Computed values

InMnSr2Se5 [No. 36]
functional: r²SCAN+rVV10
volume per atom: 26.5 Å3/atom

Sn3Au2Ca3 [No. 63]
functional: r2SCAN
real permittivity ε′ at 633 nm: 4.9
optical dielectric constant (imaginary part, 633 nm): 21

Bi4La2O9 [No. 5]
functional: r2SCAN
shear modulus μ: 30.4 GPa
Young modulus: 80.7 GPa
Poisson ratio (ν): 0.33
density: 8.25 g/cc
bulk modulus −V(∂P/∂V): 75.4 GPa
universal anisotropy index (5G_V/GR + KV/KR − 6): 0.47

AlGa3O6 [No. 148]
functional: r²SCAN shifted to the HSE06 gap
direct optical absorption onset E_onset at 1 μm⁻¹: 5.46 eV
theoretical offset of the absorption onset above the band gap: 0.18 eV
direct optical absorption onset E_onset at 10 μm⁻¹: 6.22 eV
589 nm absorption coefficient due to k-conserving transitions: 0.00 per μm
ideal PCE at 0.5 μm absorber thickness (direct transitions only): 0.0 %